{"formula": "Ta₄NbC₅", "sg": "R-3m", "case": "biaxially strained by +2% in the (0001) plane", "xc": "SevenNet-0 (machine-learned potential)", "energy relative to the unstrained cell [meV/atom]": 10.98, "mean in-plane stress, positive in tension [GPa]": 7.761}
{"formula": "Mg₂CdZnO₄", "sg": "P4/mmm", "case": "biaxially strained by -1% in the (110) plane", "xc": "DFT (PBEsol)", "energy relative to the unstrained cell [meV/atom]": 2.187, "mean in-plane stress, positive in tension [GPa]": -3.060}
{"formula": "WMoO₆", "sg": "Cmm2", "case": "+2% uniaxial strain parallel to [100]", "xc": "DFT (PBE)", "energy relative to the unstrained cell [meV/atom]": 2.048, "uniaxial stress, positive in tension [GPa]": 2.254}
{"formula": "MnSn2", "sg": "I4/mcm", "case": "+1% uniaxial strain along [100], other dimensions held", "xc": "PET-OMat-S (machine-learned potential)", "energy relative to the unstrained cell [meV/atom]": 0.909, "uniaxial stress, positive in tension [GPa]": 1.425}